Calculations on an O atom (bonded to 2 Ga and 1 Zn; 3.09 Å from the defect) at interstitial H (charge +1; as a hydroxyl; nearest metals Ga at 2.5 Å, Zn at 2.6 Å, Zn at 2.9 Å, Zn at 2.9 Å and Zn at 3.0 Å) in amorphous ternary oxide containing gallium and zinc in a mole ratio of 1 to 5 with HSE06 on r2SCAN geometries (remark: such values missed their lab check; a learned potential made the glass) yield a quadrupole coupling C_Q of ¹⁷O of 4.84 MHz.
With r2SCAN, we obtain for an O atom (bonded to 2 Ga and 1 Zn; 3.72 Å from the defect) at an O vacancy holding one H (charge +1; as H on metal; the missing O was bonded to 1 In, 1 Ga and 1 Zn; nearest metals Ga at 1.8 Å, Zn at 2.3 Å, In at 2.6 Å, Ga at 3.2 Å and Zn at 3.3 Å) in In-Ga-Zn oxide (amorphous, 1:2:1 metal atomic ratio) (remark: such values missed their lab check; a learned potential made the glass) a quadrupole coupling C_Q of ¹⁷O of 5.53 MHz and a field-gradient asymmetry η of 0.47.
Calculations on an O atom (bonded to 2 In and 2 Zn; 2.74 Å from the defect) at an O vacancy holding two H (charge +2; as one H on metal and a hydroxyl; the missing O was bonded to 2 In and 2 Zn; nearest metals In at 2.1 Å, Zn at 2.1 Å, Zn at 2.4 Å, In at 2.8 Å and Zn at 3.0 Å) in amorphous ternary oxide containing indium and zinc in a mole ratio of 1 to 2 with LAK on r2SCAN geometries (remark: such values missed their lab check; a learned potential made the glass; the sign means little, as η is near 1) yield a quadrupole coupling C_Q of ¹⁷O of 1.62 MHz.
With r2SCAN, we obtain for an O atom (bonded to 4 Zn; 2.95 Å from the defect) at an O vacancy holding one H (charge +1; as H on metal; the missing O was bonded to 2 In and 2 Zn; nearest metals Zn at 1.9 Å, In at 2.2 Å, In at 2.4 Å, Zn at 2.7 Å and Zn at 3.6 Å) in amorphous ternary oxide containing indium and zinc in a mole ratio of 1 to 5 (remark: such values missed their lab check; a learned potential made the glass) a quadrupole coupling C_Q of ¹⁷O of -1.83 MHz and a field-gradient asymmetry η of 0.20.
Calculations on an O atom (bonded to 1 In and 2 Ga at 1.87 to 2.09 Å) in amorphous ternary oxide containing indium and gallium in a mole ratio of 1 to 5 (pristine structure from quench run 5) with LAK on r2SCAN geometries (remark: such values missed their lab check; a learned potential made the glass) yield a quadrupole coupling C_Q of ¹⁷O of 4.36 MHz.
With HSE06 on r2SCAN geometries, we obtain for an O atom (bonded to 2 In and 2 Ga; 2.70 Å from the defect) at an O vacancy (charge 0; the missing O was bonded to 2 In and 1 Ga; nearest metals Ga at 1.6 Å, In at 1.8 Å, In at 2.5 Å, In at 3.3 Å and In at 3.5 Å) in In-Ga-Zn oxide (amorphous, 4:1:1 metal atomic ratio) (remark: such values missed their lab check; a learned potential made the glass) a quadrupole coupling C_Q of ¹⁷O of -1.74 MHz.
Calculations on an O atom (bonded to 3 In and 1 Ga; 2.91 Å from the defect) at an O vacancy holding two H (charge +2; as one H on metal and a hydroxyl; the missing O was bonded to 4 In; nearest metals In at 2.2 Å, In at 2.2 Å, In at 2.2 Å, In at 2.7 Å and In at 3.8 Å) in amorphous ternary oxide containing indium and gallium in a mole ratio of 3 to 1 with LAK on r2SCAN geometries (remark: such values missed their lab check; a learned potential made the glass; the sign means little, as η is near 1) yield a quadrupole coupling C_Q of ¹⁷O of 3.07 MHz.
Calculations on an O atom (bonded to 4 In; 3.56 Å from the defect) at interstitial H (charge -1; as a hydroxyl; nearest metals In at 2.4 Å, In at 2.7 Å, In at 2.8 Å, Ga at 2.9 Å and In at 3.4 Å) in In-Ga-Zn oxide (amorphous, 10:1:1 metal atomic ratio) with LAK on r2SCAN geometries (remark: such values missed their lab check; a learned potential made the glass; the structure isn't a minimum in HSE06; it may ionize in a larger cell; metals trap two of the electrons, and in HSE06 such forms are almost never as stable as charge +1; includes a lasting rearrangement of the glass) yield a quadrupole coupling C_Q of ¹⁷O of 1.87 MHz.
Calculations on an O atom (bonded to 1 In and 3 Zn; 2.11 Å from the defect) at interstitial H (charge +1; as a hydroxyl; nearest metals Zn at 2.5 Å, Zn at 2.5 Å, Zn at 2.5 Å, Zn at 2.6 Å and Zn at 2.8 Å) in In-Ga-Zn oxide (amorphous, 5:1:6 metal atomic ratio) with r2SCAN (remark: such values missed their lab check; a learned potential made the glass; includes a lasting rearrangement of the glass) yield a quadrupole coupling C_Q of ¹⁷O of -2.09 MHz and a field-gradient asymmetry η of 0.65.
With LAK on r2SCAN geometries, we obtain for an O atom (bonded to 1 In and 2 Ga at 1.80 to 2.15 Å) in In-Ga-Zn oxide (amorphous, 2:3:1 metal atomic ratio) (pristine structure from quench run 3) (remark: such values missed their lab check; a learned potential made the glass) a quadrupole coupling C_Q of ¹⁷O of 3.86 MHz.
With LAK on r2SCAN geometries, we obtain for an O atom (bonded to 4 Zn; 3.13 Å from the defect) at an O vacancy holding two H (charge 0; as two H on metals; the missing O was bonded to 2 Ga and 1 Zn; nearest metals Ga at 1.8 Å, Zn at 2.0 Å, Zn at 3.0 Å, Zn at 3.1 Å and Ga at 3.2 Å) in amorphous ternary oxide containing gallium and zinc in a mole ratio of 1 to 1 (remark: such values missed their lab check; a learned potential made the glass; includes a lasting rearrangement of the glass) a quadrupole coupling C_Q of ¹⁷O of -2.38 MHz.
With r2SCAN with semicore states, we obtain for an O atom (bonded to 1 In and 2 Ga at 1.83 to 2.14 Å) (the higher in coupling of 2 such) in amorphous ternary oxide containing indium and gallium in a mole ratio of 1 to 2 (pristine structure from quench run 8) (remark: such values missed their lab check; a learned potential made the glass) a quadrupole coupling C_Q of ¹⁷O of 5.84 MHz.
With HSE06 on r2SCAN geometries, we obtain for an O atom (neighbours Zn at 1.90 Å (which has 3 O), Zn at 1.95 Å (4 O), Zn at 2.02 Å (4 O), Zn at 2.16 Å (5 O); 2.62 Å from the defect) at an O vacancy holding one H (charge -1; as H on metal; the missing O was bonded to 2 In and 1 Zn; nearest metals Zn at 1.9 Å, In at 2.1 Å, In at 2.2 Å, Zn at 2.6 Å and Zn at 2.9 Å) in amorphous In-Zn oxide (In:Zn = 1:3) (remark: such values missed their lab check; a learned potential made the glass; it may ionize in a larger cell; metals trap two of the electrons, and in HSE06 such forms are almost never as stable as charge +1) a quadrupole coupling C_Q of ¹⁷O of 2.84 MHz and a field-gradient asymmetry η of 0.36.
Calculations on an O atom (bonded to 3 In and 1 Ga at 1.89 to 2.49 Å) in amorphous In-Ga oxide (In:Ga = 2:1) (defect-free, quenched sample 7) with r2SCAN with semicore states (remark: such values missed their lab check; a learned potential made the glass) yield a quadrupole coupling C_Q of ¹⁷O of -4.18 MHz.
With LAK on r2SCAN geometries, we obtain for an O atom (bonded to 2 In and 2 Zn; 3.61 Å from the defect) at an O vacancy (charge +2; the missing O was bonded to 2 In and 1 Zn; nearest metals Zn at 2.3 Å, In at 2.5 Å, In at 2.9 Å, Zn at 3.2 Å and In at 3.2 Å) in amorphous ternary oxide containing indium and zinc in a mole ratio of 5 to 1 (remark: such values missed their lab check; a learned potential made the glass) a quadrupole coupling C_Q of ¹⁷O of 1.88 MHz.
Calculations on an O atom (bonded to 2 Ga and 1 Zn; 2.23 Å from the defect) at interstitial H (charge -1; as a hydroxyl; nearest metals Ga at 2.4 Å, Ga at 2.6 Å, Ga at 2.7 Å, Zn at 3.0 Å and Ga at 3.2 Å) in amorphous ternary oxide containing gallium and zinc in a mole ratio of 5 to 1 with LAK on r2SCAN geometries (remark: such values missed their lab check; a learned potential made the glass; metals trap two of the electrons) yield a quadrupole coupling C_Q of ¹⁷O of 4.12 MHz.
Calculations on an O atom (bonded to 2 In and 3 Zn; to 1 In and 3 Zn without the defect; 3.71 Å from the defect) at an O vacancy holding one H (charge -1; as H on metal; the missing O was bonded to 1 Ga and 3 Zn; nearest metals Ga at 1.8 Å, Zn at 1.9 Å, Zn at 2.5 Å, Zn at 2.9 Å and Zn at 3.3 Å) in In-Ga-Zn oxide (amorphous, 2:1:3 metal atomic ratio) with HSE06 on r2SCAN geometries (remark: such values missed their lab check; a learned potential made the glass; it may ionize in a larger cell; metals trap two of the electrons, and in HSE06 such forms are almost never as stable as charge +1) yield a quadrupole coupling C_Q of ¹⁷O of 1.48 MHz.
With r2SCAN, we obtain for an O atom (of a hydroxyl; neighbours Ga at 2.04 Å (which has 5 O), In at 2.22 Å (6 O), In at 2.41 Å (6 O); H at 0.972 Å; 0.97 Å from the defect) at interstitial H (charge +1; as a hydroxyl; nearest metals Ga at 2.5 Å, In at 2.6 Å, In at 2.8 Å, In at 3.1 Å and In at 3.3 Å) in In-Ga-Zn oxide (amorphous, 3:2:1 metal atomic ratio) (remark: such values missed their lab check; a learned potential made the glass) a quadrupole coupling C_Q of ¹⁷O of -6.66 MHz and a field-gradient asymmetry η of 0.53.
With r2SCAN with semicore states, we obtain for an O atom (bonded to 1 In, 1 Ga and 1 Zn at 1.80 to 2.09 Å) in amorphous In-Ga-Zn oxide (In:Ga:Zn = 1:4:1) (defect-free, quenched sample 7) (remark: such values missed their lab check; a learned potential made the glass) a quadrupole coupling C_Q of ¹⁷O of -5.66 MHz.
With HSE06 on r2SCAN geometries, we obtain for an O atom (bonded to 2 In and 2 Zn; 3.69 Å from the defect) at interstitial H (charge -1; as H on metal; nearest metals Ga at 1.7 Å, Zn at 1.8 Å, Zn at 2.3 Å, Ga at 2.4 Å and Ga at 3.5 Å) in In-Ga-Zn oxide (amorphous, 1:1:2 metal atomic ratio) (remark: such values missed their lab check; a learned potential made the glass; usually not the lowest form at this charge) a quadrupole coupling C_Q of ¹⁷O of 1.97 MHz.
Calculations on an O atom (bonded to 1 Ga and 2 Zn at 1.80 to 1.96 Å) in amorphous ternary oxide containing gallium and zinc in a mole ratio of 2 to 1 (pristine structure from quench run 5) with r2SCAN with semicore states (remark: such values missed their lab check; a learned potential made the glass) yield a quadrupole coupling C_Q of ¹⁷O of 4.86 MHz.
With r2SCAN, we obtain for an O atom (bonded to 1 In and 2 Ga; 3.72 Å from the defect) at interstitial H (charge +1; as a hydroxyl; nearest metals Ga at 2.4 Å, Ga at 2.4 Å, In at 2.8 Å, In at 2.9 Å and Ga at 3.0 Å) in amorphous ternary oxide containing indium and gallium in a mole ratio of 1 to 1 (remark: such values missed their lab check; a learned potential made the glass; includes a lasting rearrangement of the glass) a quadrupole coupling C_Q of ¹⁷O of 5.68 MHz and a field-gradient asymmetry η of 0.52.
With HSE06 on r2SCAN geometries, we obtain for an O atom (bonded to 3 In; 3.67 Å from the defect) at an O vacancy with one H 2.5 Å away (charge -1; as H on metal; the missing O was bonded to 3 In; the metals nearest to the vacant site are In at 1.7 Å, In at 2.0 Å, In at 2.5 Å, In at 3.3 Å and In at 4.0 Å) in amorphous In₂O₃ (remark: such values missed their lab check; a learned potential made the glass; it may ionize in a larger cell; metals trap two of the electrons, and in HSE06 such forms are almost never as stable as charge +1) a quadrupole coupling C_Q of ¹⁷O of 3.91 MHz.
With r2SCAN, we obtain for an O atom (bonded to 3 Ga; 3.14 Å from the defect) at interstitial H (charge -1; as a hydroxyl; nearest metals Ga at 2.4 Å, Ga at 2.5 Å, Ga at 2.7 Å, Ga at 2.7 Å and Ga at 2.8 Å) in amorphous Ga2O3 (remark: such values missed their lab check; a learned potential made the glass; metals trap two of the electrons) a quadrupole coupling C_Q of ¹⁷O of 5.62 MHz and a field-gradient asymmetry η of 0.53.
Calculations on an O atom (bonded to 1 Ga and 3 Zn; 2.91 Å from the defect) at an O vacancy holding one H (charge -1; as H on metal; the missing O was bonded to 2 Ga and 2 Zn; nearest metals Ga at 1.6 Å, Zn at 1.7 Å, Zn at 2.0 Å, Ga at 2.5 Å and Zn at 3.4 Å) in amorphous InGaZnO₄ quenched at 3 K/ps with r2SCAN (remark: such values missed their lab check; a learned potential made the glass; it may ionize in a larger cell; metals trap two of the electrons, and in HSE06 such forms are almost never as stable as charge +1) yield a quadrupole coupling C_Q of ¹⁷O of -3.70 MHz and a field-gradient asymmetry η of 0.76.
Calculations on an O atom (bonded to 3 In and 1 Zn; 3.91 Å from the defect) at an O vacancy (charge +2; the missing O was bonded to 1 In and 3 Zn; nearest metals Zn at 1.9 Å, Zn at 2.3 Å, Zn at 2.4 Å, In at 2.5 Å and In at 3.3 Å) in amorphous In-Zn oxide (In:Zn = 2:1) with LAK on r2SCAN geometries (remark: such values missed their lab check; a learned potential made the glass) yield a quadrupole coupling C_Q of ¹⁷O of -2.06 MHz.
Calculations on an O atom (bonded to 2 In and 1 Zn at 1.87 to 2.08 Å) in amorphous In-Ga-Zn oxide (In:Ga:Zn = 2:1:2) (defect-free, quenched sample 6) with r2SCAN with semicore states (remark: such values missed their lab check; a learned potential made the glass) yield a quadrupole coupling C_Q of ¹⁷O of 4.46 MHz.
Calculations on an O atom (bonded to 2 In and 2 Zn; 3.20 Å from the defect) at an O vacancy with one H 2.6 Å away (charge -1; as H on metal; the missing O was bonded to 2 In and 2 Zn; the metals nearest to the vacant site are Zn at 1.6 Å, In at 1.9 Å, In at 2.1 Å, Zn at 2.5 Å and Zn at 3.5 Å) in In-Ga-Zn oxide (amorphous, 2:1:1 metal atomic ratio) with r2SCAN (remark: such values missed their lab check; a learned potential made the glass; metals trap two of the electrons, and in HSE06 such forms are almost never as stable as charge +1) yield a quadrupole coupling C_Q of ¹⁷O of 1.69 MHz and a field-gradient asymmetry η of 0.89.